First-principles data

We ran DFT (LDA) on the (001) surface of C54 TiSi2 (Fddd) (4.2 Å film) and found that its surface energy σ is 2.2 J m-2.